With r²SCAN with HSE06 band edges, we obtain for a Cl atom occupying an O lattice site in BaGeOF₄ (#57) a zero phonon line (hole capture at charge -1) of 4.34 eV, a relaxation energy (hole capture at charge -1) of 1.98 eV, a mean phonon energy (hole capture at charge -1) of 44 meV, a lower bound on the Huang Rhys factor (hole capture at charge -1) of 44.5, a classical barrier to nonradiative capture (hole capture at charge -1) of 0.71 eV and an emission peak if radiative (hole capture at charge -1) of 2.36 eV.
Calculations on As vacancy in BaAs2O6 (C2/c) (site 4e at 0 0.69 0.25) with r²SCAN with HSE06 band edges yield a zero phonon line (hole capture at charge -1) of 2.60 eV, a relaxation energy (hole capture at charge -1) of 1.28 eV, a mean phonon energy (hole capture at charge -1) of 57 meV, a classical barrier to nonradiative capture (hole capture at charge -1) of 0.34 eV, an emission peak if radiative (hole capture at charge -1) of 1.32 eV and an emission width at 300 K (hole capture at charge -1) of 0.71 eV.
Calculations on a N atom occupying an O lattice site in ferroelectric barium aluminate (Wyckoff site 6c, atomic coordinates 0.18, 0.68, 0.74) with r²SCAN with HSE06 band edges (remark: further charges may be stable) yield a zero phonon line (hole capture at charge -1) of 2.92 eV, a relaxation energy (hole capture at charge -1) of 1.10 eV, a mean phonon energy (hole capture at charge -1) of 64 meV, a lower bound on the Huang Rhys factor (hole capture at charge -1) of 17.1, a classical barrier to nonradiative capture (hole capture at charge -1) of 0.74 eV and an emission peak if radiative (hole capture at charge -1) of 1.81 eV.
With DD-RSH-CAM, we obtain for a Zr atom occupying a Cd lattice site in cadmoselite (cadmium selenide) (remark: further charges may be stable) a zero phonon line (hole capture at charge +1) of 1.75 eV, a relaxation energy (hole capture at charge +1) of 0.37 eV, a mean phonon energy (hole capture at charge +1) of 24 meV, a lower bound on the Huang Rhys factor (hole capture at charge +1) of 15.3, a classical barrier to nonradiative capture (hole capture at charge +1) of 1.27 eV and an emission peak if radiative (hole capture at charge +1) of 1.38 eV.
With r²SCAN with HSE06 band edges, we obtain for a N atom occupying an O lattice site in orthorhombic bismuth triborate (site at 0.02 0.87 0.73, multiplicity 4, Wyckoff letter a) a zero phonon line (electron capture at charge 0) of 3.36 eV, a relaxation energy (electron capture at charge 0) of 1.30 eV, a mean phonon energy (electron capture at charge 0) of 109 meV, a classical barrier to nonradiative capture (electron capture at charge 0) of 0.82 eV, an emission peak if radiative (electron capture at charge 0) of 2.07 eV and an emission width at 300 K (electron capture at charge 0) of 0.90 eV.
With r²SCAN with HSE06 band edges, we obtain for antisite Al on the Cu sublattice in delafossite copper aluminum oxide (#166) a zero phonon line (hole capture at charge 0) of 1.82 eV, a relaxation energy (hole capture at charge 0) of 0.33 eV, a mean phonon energy (hole capture at charge 0) of 71 meV, a lower bound on the Huang Rhys factor (hole capture at charge 0) of 4.6, a classical barrier to nonradiative capture (hole capture at charge 0) of 1.72 eV and an emission peak if radiative (hole capture at charge 0) of 1.50 eV.
Calculations on a Si atom occupying a vanadium lattice site in α-magnesium pyrovanadate (4e site (0.19, 0.02, 0.81)) with r²SCAN with HSE06 band edges (remark: further charges may be stable) yield a zero phonon line (electron capture at charge 0) of 2.93 eV, a relaxation energy (electron capture at charge 0) of 1.07 eV, a mean phonon energy (electron capture at charge 0) of 72 meV, a lower bound on the Huang Rhys factor (electron capture at charge 0) of 15.0, a classical barrier to nonradiative capture (electron capture at charge 0) of 0.80 eV and an emission peak if radiative (electron capture at charge 0) of 1.85 eV.
With r²SCAN with HSE06 band edges, we obtain for a F atom occupying an O lattice site in pentalithium aluminate (#61) (Wyckoff site 8c, atomic coordinates 0.23, 0.24, 0.75) a zero phonon line (hole capture at charge 0) of 5.65 eV, a relaxation energy (hole capture at charge 0) of 2.19 eV, a mean phonon energy (hole capture at charge 0) of 55 meV, a lower bound on the Huang Rhys factor (hole capture at charge 0) of 39.6, a classical barrier to nonradiative capture (hole capture at charge 0) of 1.36 eV and an emission peak if radiative (hole capture at charge 0) of 3.45 eV.
With r²SCAN with HSE06 band edges, we obtain for a native Ca interstitial in tricalcium tungstate (#148) (remark: further charges may be stable) a zero phonon line (hole capture at charge +1) of 3.73 eV, a relaxation energy (hole capture at charge +1) of 1.15 eV, an emission peak if radiative (hole capture at charge +1) of 2.59 eV and an emission width at 300 K (hole capture at charge +1) of 0.71 eV.
Calculations on a Na atom occupying an Y lattice site in cubic yttrium oxide (site at 0 0 0, multiplicity 8, Wyckoff letter a) with r²SCAN with HSE06 band edges (remark: further charges may be stable) yield a zero phonon line (electron capture at charge -1) of 4.14 eV, a relaxation energy (electron capture at charge -1) of 1.11 eV, a mean phonon energy (electron capture at charge -1) of 49 meV, a lower bound on the Huang Rhys factor (electron capture at charge -1) of 22.8, a classical barrier to nonradiative capture (electron capture at charge -1) of 2.05 eV and an emission peak if radiative (electron capture at charge -1) of 3.02 eV.
Calculations on a W atom occupying a Ta lattice site in Ta₂Pd₃Se₈ (tantalum palladium selenide) (#55) with r²SCAN with HSE06 band edges yield a zero phonon line (hole capture at charge 0) of 0.99 eV, a relaxation energy (hole capture at charge 0) of 0.04 eV, an emission peak if radiative (hole capture at charge 0) of 0.94 eV and an emission width at 300 K (hole capture at charge 0) of 0.11 eV.
Calculations on a Sb atom occupying a Sn lattice site in TiSnO₄ (titanium tin oxide) (#109) with r²SCAN with HSE06 band edges yield a zero phonon line (hole capture at charge 0) of 3.13 eV, a relaxation energy (hole capture at charge 0) of 0.80 eV, a mean phonon energy (hole capture at charge 0) of 77 meV, a lower bound on the Huang Rhys factor (hole capture at charge 0) of 10.4, a classical barrier to nonradiative capture (hole capture at charge 0) of 1.69 eV and an emission peak if radiative (hole capture at charge 0) of 2.33 eV.
Calculations on an O vacancy in Ag₂Ti₄O₉ (silver titanium oxide) (#12) (site multiplicity 4, Wyckoff letter i, coordinates 0.48, 0, 0.14) with r²SCAN with HSE06 band edges yield a zero phonon line (electron capture at charge +1) of 1.82 eV, a relaxation energy (electron capture at charge +1) of 0.80 eV, a mean phonon energy (electron capture at charge +1) of 39 meV, a classical barrier to nonradiative capture (electron capture at charge +1) of 0.32 eV, an emission peak if radiative (electron capture at charge +1) of 1.01 eV and an emission width at 300 K (electron capture at charge +1) of 0.52 eV.
Calculations on a S vacancy in WMoS₄ (tungsten molybdenum sulfide) (#38) (Wyck. 4d, x/a = 0, y/b = 0.12, z/c = 0.33) with r²SCAN+rVV10 with HSE06 band edges yield a zero phonon line (hole capture at charge -1) of 0.92 eV, a relaxation energy (hole capture at charge -1) of 0.07 eV, an emission peak if radiative (hole capture at charge -1) of 0.85 eV and an emission width at 300 K (hole capture at charge -1) of 0.14 eV.
With r²SCAN+rVV10 with HSE06 band edges, we obtain for antisite Al on the Y sublattice in Ba₂YAlSe₅ (barium yttrium aluminum selenide) (#2) a zero phonon line (electron capture at charge +1) of 2.22 eV, a relaxation energy (electron capture at charge +1) of 0.81 eV, a mean phonon energy (electron capture at charge +1) of 22 meV, a lower bound on the Huang Rhys factor (electron capture at charge +1) of 36.6, a classical barrier to nonradiative capture (electron capture at charge +1) of 0.62 eV and an emission peak if radiative (electron capture at charge +1) of 1.41 eV.
Calculations on H in an interstitial position in RbNaS (rubidium sodium sulfide) (#129) with r²SCAN+rVV10 with HSE06 band edges yield a zero phonon line (hole capture at charge 0) of 2.00 eV, a relaxation energy (hole capture at charge 0) of 1.54 eV, a mean phonon energy (hole capture at charge 0) of 143 meV and a classical barrier to nonradiative capture (hole capture at charge 0) of 0.03 eV.